Compound & Case & Functional & Remark & Result \\
\hline
interstitial H in amorphous In-Ga-Zn oxide (In:Ga:Zn = 2:1:2) & 161-atom sample no. 4, Fermi level at the conduction band minimum, against ½H2 & DFT-HSE06 & a learned potential made the glass; not checked against measurements; includes a lasting rearrangement of the glass & most-stable-site formation energy (charge -1, OH plus two adjacent trapped electrons) 0.09 eV \\
V_O in amorphous In-Ga-O (In:Ga = 1:5 at. ratio) & EF at CBM, ½O2 as reference state, 180-atom structure no. 2 & DD-PBE0 & a learned potential made the glass; not checked against measurements & formation energy at the most stable site in charge state +2 4.08 eV; formation energy at the most stable site in charge state 0 2.90 eV \\
V_O defect in amorphous In-Ga-Zn oxide, In/Ga/Zn = 1/1/2 & EF at CBM, ½O2 as reference state, 162-atom structure no. 7 & HISS & a learned potential made the glass; not checked against measurements & formation energy at the most stable site in charge state +2 3.41 eV; formation energy at the most stable site in charge state 0 3.10 eV \\
H_i in a-In-Ga-Zn-O (In:Ga:Zn = 10:1:1) & EF at CBM, ½H2 as reference state, 177-atom structure no. 5 & HSE06 (relaxed in HSE06) & a learned potential made the glass; not checked against measurements; includes a lasting rearrangement of the glass & most-stable-site formation energy (charge -1, OH plus two adjacent trapped electrons) 0.26 eV \\
O-site vacancy in the amorphous phase of In2O3 & EF at CBM, ½O2 as reference state, 180-atom structure no. 1 & DFT-HSE06 & a learned potential made the glass; not checked against measurements & formation energy at the most stable site in charge state +2 0.99 eV; formation energy at the most stable site in charge state 0 2.34 eV \\
an O vacancy in amorphous In-Zn oxide (In:Zn = 1:1) & 162-atom sample no. 2, Fermi level at the conduction band minimum, against ½O2 & HISS & a learned potential made the glass; not checked against measurements & formation energy at the most stable site in charge state +2 2.39 eV; formation energy at the most stable site in charge state 0 2.25 eV \\
hydrogen interstitial (H_i) in amorphous In-Ga oxide with In:Ga = 1:2 & averaged across samples, EF at the CBM, relative to half the H2 energy & HISS & a learned potential made the glass; not checked against measurements & formation energy at the most stable site in charge state +1 -0.59 eV; formation energy of the charge -1 defect at its most stable site, with only hydrides counted in the -1 state 0.17 eV \\
H_i in a-In-Ga-Zn-O (In:Ga:Zn = 1:2:1) & EF at CBM, ½H2 as reference state, 171-atom structure no. 8 & HISS & a learned potential made the glass; not checked against measurements & formation energy at the most stable site in charge state +1 -0.78 eV; formation energy of the charge -1 defect at its most stable site, with only hydrides counted in the -1 state -0.59 eV \\